First-principles data

crystal & symmetry & system & functional & remark & result \\
\hline
AgYCaSe₃ & No. 11 & - & r²SCAN+rVV10 & - & phonon contribution to the Helmholtz free energy (T = 50 K) 24 meV/atom; phonon contribution to the Helmholtz free energy (T = 100 K) 18 meV/atom; phonon contribution to the Helmholtz free energy (T = 200 K) -6 meV/atom; phonon contribution to the Helmholtz free energy (T = 298 K) -41 meV/atom; phonon contribution to the Helmholtz free energy (T = 600 K) -193 meV/atom; phonon contribution to the Helmholtz free energy (T = 1000 K) -454 meV/atom \\
C10H6Cl6N2Zn & P-4b2 & - & r²SCAN+rVV10 & - & phonon contribution to the Helmholtz free energy (T = 50 K) 158 meV/atom; phonon contribution to the Helmholtz free energy (T = 100 K) 156 meV/atom; phonon contribution to the Helmholtz free energy (T = 200 K) 147 meV/atom; phonon contribution to the Helmholtz free energy (T = 298 K) 134 meV/atom; phonon contribution to the Helmholtz free energy (T = 600 K) 67 meV/atom; phonon contribution to the Helmholtz free energy (T = 1000 K) -65 meV/atom \\
NaTl2CrF6 & Fm-3m & - & r²SCAN+U & - & mean onsite force constant of the sodium atoms 59 N/m; mean onsite force constant of the thallium atoms 35 N/m; mean onsite force constant of the chromium atoms 441 N/m; mean onsite force constant of the fluorine atoms 100 N/m \\
TiLaAsO₂ & No. 63 & calculated at 600 K & DFT (r2SCAN) & metallic, and in good metals electrons carry most of the heat; the lattice part leaves out scattering by electrons, so may be too high & κph 3.4 W m⁻¹ K⁻¹; isotope-pure lattice thermal conductivity (LTC) 3.4 W m⁻¹ K⁻¹; κph with boundary scattering for 100 nm grains 2.7 W m⁻¹ K⁻¹; thermal diffusivity of the lattice 1.4 mm²/s; constant-volume heat capacity 2.51 MJ/(m³ K); heat-capacity-weighted relative anharmonic linewidth (% of phonon frequency) 4.0 \\